Computed values

As dangling bond backed by one each of Al, Ga and In, with an Br atom added, near the interface of Al2O3 on As-terminated In0.5Ga0.5As(001), 0.8 Å from interface 2 on the In0.5Ga0.5As side, bottom As-terminated In0.5Ga0.5As(001) surface in contact with Al2O3; DFT-HSE06 (remark: one site in one model; one charge is only metastable; a lower structure may be missing; the passivant also bonds to other atoms; the passivant doesn't stay bonded at the defect; the defect moves or rebonds away from this site; a nearby site is lower; a lower state of another sort isn't counted; this method missed its lab check); E_t − E_v (0/-1), In0.5Ga0.5As -0.66 eV